DFT results

CaCu2As2 [Cmme], Zn substituting for Cu (5-fold site), 1-in-12 replacement
functional: DFT (LDA)
electronic DOS in a window of about ±0.4 eV centered on the Fermi energy: 0.272 states/eV per atom

Sr2AgGa3Ge4 [P-4m2]
functional: hybrid DFT (HSE06)
electronic DOS in a window of about ±0.4 eV centered on the Fermi energy: 0.256 states/eV per atom